First-principles data

crystal	case	theory	remark	O K-edge XAS onset shift vs. the same atom in the defect-free structure [eV]	change in oxygen K-edge X-ray absorption centroid energy from that of the same atom without the defect [eV]
amorphous InGaZnO4 of low density (5.24 g/cm³)	O atom (neighbours Ga at 1.85 Å (which has 4 O), Zn at 1.94 Å (4 O), In at 2.15 Å (4 O); 2.47 Å from the defect) at an O vacancy (charge +2; the missing O was bonded to 1 In, 1 Ga and 1 Zn; nearest metals In at 2.3 Å, Zn at 2.4 Å, Ga at 2.8 Å, In at 3.1 Å and Ga at 3.4 Å)	LAK with a full core hole on r²SCAN geometries	such values missed their lab check; a learned potential made the glass	-0.09	-0.10